Calculated properties

| Compound | Symmetry | Case | Theory | Remark | Result |
|---|---|---|---|---|---|
| monoclinic HfO2 | P21/c | interstitial Co, net spin 2 μB at charge +1 and 1 μB at charge 0, in a metastable form at charge 0 | DD-r²SCAN | a lower electronic state was found; such values missed their lab check | lattice relaxation energy in charge state +1, starting from the relaxed structure of charge state 0 1.08 eV; Huang–Rhys factor in charge state +1, starting from the geometry of charge state 0 44; effective phonon energy ħΩ in charge state +1, along the +1/0 configuration coordinate 20 meV; lattice relaxation energy in charge state 0, starting from the relaxed structure of charge state +1 1.14 eV; Huang–Rhys factor in charge state 0, starting from the geometry of charge state +1 41; effective phonon energy ħΩ in charge state 0, along the +1/0 configuration coordinate 23 meV |
| β-Si3N4(0001) with 6.0 NH2 and 6.0 NH per nm² | - | etch step (*N)2SiF2 + HF(g) + MeOH(g) → (*N)SiF3 + *NH + CH3OH(g) (HF breaking the Si-N back bond, with MeOH as the proton's relay; once the site has reacted with 1 HF; the site also has a dative bond to *NH2), 1.50 nm² cell | rev-vdW-DF2//r²SCAN+rVV10 | r2SCAN+rVV10 missed its lab check on barriers; a lower adsorbed state, with the proton already passed, may exist; a lower path may exist | E$_a$ (from the adsorbed state) 1.13 eV |
| sapphire (Al$_2$O$_3$) | - | carbon replacing aluminum, charge-neutral, 1 unpaired spin, C relaxed off-center, isotropic average | PBEsol (partly with r²SCAN force constants) + T-matrix and Boltzmann transport | the same calculation in r2SCAN missed its lab check; leaves out scattering by the defect's spin or reorientation | n$_{defect}$ for a 10% reduction in κ$_L$ at room temperature 5.4e+19 cm^-3 |
| argutite (GeO$_2$) | - | gallium replacing germanium, ground-state configuration in each charge state | HSEsol | not checked against measurements | Ω$_{rel}$ at q = 0 3.7 Å3 |
| OH-terminated SiO$_2$(101) (α-cristobalite, single silanols, 4.9 OH nm⁻²) | - | etch step (*O)2(*S)SiF + HF(g) + H2O(g) → (*O)2SiF2 + *SH + H2O(g) (HF breaking the Si-S back bond, with H2O as the proton's relay; S in place of one of the site's O neighbours), cell area 1.63 nm² | r²SCAN+rVV10 | - | Si-F distance at the transition state (a bond that the reaction forms) 1.66 Å; O-H distance at the transition state (a bond that the reaction forms) 0.97 Å; S-H distance at the transition state (a bond that the reaction forms) 1.57 Å; scissile F–H bond length in the transition structure 2.10 Å; scissile O–H bond length in the transition structure 1.31 Å; scissile Si–S bond length in the transition structure 2.37 Å |
| Σ5 (310)[001] symmetric tilt CSL boundary in L1₂ Al$_3$Sc with Sc substituted by Cu | - | solute coverage of one atom per 1.06 nm² | RPBE | not checked against measurements | ΔW$_{sep}$ per solute atom (Rice-Wang), solute at the most stable site of either fracture surface, negative for embrittlement -0.56 eV |
| amorphous InGaZnO4 with 6.9 OH per nm² | - | surface Zn atom (bonded to 3 O, and to O of the adsorbate; 1.0 Å below the adsorbate-free surface's top heavy atom) beside the adsorbed product of the step O-Mg(C5H5)* + H2O → O-Mg(OH)* + CpH (earlier: MgCp2 binds at O-H and loses Cp as CpH), coverage 0.86 per nm² | PBEsol ΔSCF on r²SCAN+rVV10 geometries | its lab check passed, but had no case like this; one small patch, and a learned potential made the glass; the surface is metastable, as it has a lower form; the product may have lower forms | binding energy offset of the zinc 2p3/2 photoemission peak from the substrate's own peak -0.06 eV |
| initially bare Si(100), with buckled dimers (p(2×2)), after adsorbing 0.8 HCl per nm² | - | removal of one surface atom as SiCl(g), 1.18 nm² cell | r²SCAN+rVV10 | not checked against measurements; an upper bound | removal energy at the easiest site found, with any ligands taken from the surface 6.36 eV |
| Ir(111) surface with a 1/4 ML (2×2) oxygen overlayer in fcc hollow sites | - | surface O atom (bonded to 2 Ir, and to Si of the adsorbate; 0.5 Å above the adsorbate-free surface's top heavy atom) beside intact adsorbed SiH2, 0.98 nm⁻² coverage | PBEsol ΔSCF on r²SCAN+rVV10 geometries | its lab check passed, but had no case like this; at best metastable, as a reacted form is lower; a bond of the surface opens | Fermi-referenced O 1s XPS binding energy calibrated to a single measured peak 530.00 eV |
| OsO2 | P42/mnm | r2SCAN structure | r²SCAN with spin–orbit coupling | - | mean Fermi velocity v$_F$ 3.62 ×10⁵ m/s |
| aqueous conversion of [Zn(NH3)3(H2O)3]²⁺ (distorted octahedral, singlet) to [Zn(NH3)3(H2O)2]²⁺ (trigonal bipyramidal, singlet) | - | balanced with H2O(l) | PBE0-D3(BJ)/SMD//B3LYP-D4 with no outer waters | not checked against measurements | standard free energy change ΔG° at 25 °C -17.6 kJ mol⁻¹ |
| glassy ZrO$_2$ | - | reaction Zr-O + H2 → Zr-H + H-O of one molecule with one Zr-O bond, one scissile bond of 2.07 Å selected for a low-lying transition state, with 6 O around the target Zr and 3 Zr around the leaving O, whose other bonds are at 126° and 129° to it | r²SCAN+rVV10 | this method missed its lab check on reaction energies; a learned potential made the glass; other bonds change too; the search is unsure in glasses with a metal; the attacked bond doesn't fully break | ΔG$_{rxn}$ (25 °C, each gas at 1 bar) 1.08 eV; ΔG$_{rxn}$ (400 °C, each gas at 1 bar) 1.59 eV; ΔG$_{rxn}$ (900 °C, each gas at 1 bar) 2.27 eV |
| gas-phase reaction WCl(OiPr)5 → W(OiPr)5 + Cl | - | - | a collision-limit estimate on r²SCAN-D4//PBE0-D3(BJ) | not checked against measurements | log10(k∞,max/s⁻¹) at 200 °C -23.3; log10(k∞,max/s⁻¹) at 300 °C -16.1; log10(k∞,max/s⁻¹) at 400 °C -11.1 |
| pair of neutral Ru and Lu atoms in vacuum | - | stationary Lu atom bombarded by Ru at the stated lab energy, classical treatment, repulsive wall only, lowest state found | scalar-relativistic r²SCAN | not checked against measurements | S$_n$ at 158 eV 335 eV Å²; S$_n$ at 473 eV 685 eV Å²; S$_n$ at 1578 eV 1370 eV Å²; S$_n$ at 4733 eV 2330 eV Å² |
| substrate-free Hf$_{0.5}$Zr$_{0.5}$O$_2$ film 6 cation layers thick, cut parallel to the (100) plane of the monoclinic P21/c crystal | - | ordered in alternate Hf and Zr planes, lattice relaxed in the film plane, areas from the initial cut, zero adsorbate coverage | one-shot HSE06 on r²SCAN+rVV10 orbitals and geometries | not checked against measurements; the k-mesh can miss a band edge | electron affinity measured from the bulk E$_C$ to the mean of the two surface vacuum levels 3.12 eV |
| GaN | - | copper replacing gallium, charge +1, spin 3/2, about C3v symmetry, nucleus: Cu with 4 N at 1.96 Å, part of the defect and with the most spin | HSE06 | not checked against measurements | nuclear quadrupole coupling constant e²qQ/h of ⁶³Cu -4.68 MHz; asymmetry parameter η 0.00 |